Simulation summary

Task: estimate the r2SCAN+rVV10 result for a free-standing (110) film of 6 cation layers cut from tetragonal (P42/nmc) Hf0.5Zr0.5O2 (indexed on a 3.6 × 3.6 × 5.2 Å cell, Hf and Zr in alternate planes, with 1 × (3 O replaced by 2 N) on each face per 26 Å² cell) (remark: not checked against measurements; it may have no barrier to the lower form; only metastable).
Answer: polar displacement of the cations relative to the anions in the film's middle (in-plane magnitude) 0.015 Å and polar displacement of the cations relative to the anions in the film's middle (out-of-plane magnitude) 0.013 Å